Simulation summary

With HSE06 ΔSCF on r2SCAN+rVV10 geometries, we obtain for a surface O atom (bonded to 2 Hf, and to O of the adsorbate; accepting an H bond from O; 0.2 Å below the adsorbate-free surface's top heavy atom) beside adsorbed atomic O on hydroxylated monoclinic HfO2(001), with 7.6 bridging OH per nm² (coverage 0.95 per nm²) (remark: its lab check passed, but had no case like this) an O 1s BE (vs. E_vac of the adsorbate-free surface, one-point calibration to experiment) of 537.32 eV and an O 1s core-level shift with respect to the substrate line of 2.00 eV.
Calculations on a surface O atom (bonded to H and Si, and to Mo of the adsorbate; donating an H bond to O; 0.3 Å below the adsorbate-free surface's top heavy atom) beside intact adsorbed MoCl5 on α-cristobalite SiO2(101) surface with 4.9 single silanol groups per nm² (coverage 0.61 × 10¹⁴ cm⁻²) with r2SCAN ΔSCF on r2SCAN+rVV10 geometries (remark: its lab check passed, but had no case like this) yield an O 1s BE (vs. E_vac of the adsorbate-free surface, one-point calibration to experiment) of 539.22 eV, an O 1s core-level shift with respect to the substrate line of 1.25 eV, an O 1s initial-state shift vs. the substrate line of 1.44 eV and a ΔBE_final(O 1s) vs. substrate peak of -0.19 eV.
Calculations on a surface O atom (bonded to H and 2 Al; donating an H bond to O; 3.4 Å below the adsorbate-free surface's top heavy atom) beside intact adsorbed Ta(NMe2)5 on amorphous Al2O3 with 7.2 OH groups/nm² (coverage 0.45 × 10¹⁴ cm⁻²) with HSE06 ΔSCF on r2SCAN+rVV10 geometries (remark: its lab check passed, but had no case like this; one small patch, and a learned potential made the glass; the surface is metastable, as it has a lower form; partly dissociated, with a bond stretched by over 18%; at best metastable, as a reacted form is lower; a bond of the surface opens) yield an O 1s BE (vs. E_vac of the adsorbate-free surface, one-point calibration to experiment) of 536.76 eV and an O 1s core-level shift with respect to the substrate line of 0.77 eV.
With HSE06 ΔSCF on r2SCAN+rVV10 geometries, we obtain for a surface O atom (bonded to Zr, and to Hf of the adsorbate; accepting an H bond from O; 0.4 Å above the adsorbate-free surface's top heavy atom) beside the adsorbed product of the step O-Hf(NEtMe)3* + H2O → O-Hf(NEtMe)2(OH)* + HNEtMe (earlier: Hf(NEtMe)4 binds at O-H and loses NEtMe as HNEtMe) on hydroxylated m-ZrO2(-111) slab with 4.5 bridge-bonded OH per nm² of surface (coverage 0.75 × 10¹⁴ cm⁻²) (remark: its lab check passed, but had no case like this; the product may have lower forms) an O 1s BE (vs. E_vac of the adsorbate-free surface, one-point calibration to experiment) of 534.50 eV and an O 1s core-level shift with respect to the substrate line of -0.13 eV.
Calculations on a surface O atom (bonded to 3 La, and to Al of the adsorbate; 0.8 Å below the adsorbate-free surface's top heavy atom) beside the adsorbed product of the step O-AlEt2* + H2O → O-AlEt(OH)* + C2H6 (earlier: AlEt3 monomer binds at O-H and loses Et as C2H6) on hydroxylated hexagonal La2O3(0001) with a surface OH concentration of 10.0 × 10¹⁴ cm⁻² (coverage 0.83 × 10¹⁴ cm⁻²) with r2SCAN ΔSCF on r2SCAN+rVV10 geometries (remark: its lab check passed, but had no case like this; one of several forms of this termination; the surface is metastable, as it has a lower form; the product may have lower forms; a little less sure, as it converged slowly) yield an O 1s BE (vs. E_vac of the adsorbate-free surface, one-point calibration to experiment) of 532.88 eV.
With HSE06 ΔSCF on r2SCAN+rVV10 geometries, we obtain for a surface O atom (bonded to H and Zn, and to Zn of the adsorbate; accepting an H bond from O; 0.1 Å above the adsorbate-free surface's top heavy atom) beside the adsorbed product of the step O-H* + ZnEt2 → O-ZnEt* + C2H6 on hydroxylated hexagonal (wurtzite) ZnO(10-10) with terminal OH at 3.0, bridging OH at 3.0 and H2O at 3.0 per nm² (coverage 0.75 × 10¹⁴ cm⁻²) (remark: its lab check passed, but had no case like this; the product may have lower forms) an O 1s BE (vs. E_vac of the adsorbate-free surface, one-point calibration to experiment) of 536.93 eV and an O 1s core-level shift with respect to the substrate line of 1.98 eV.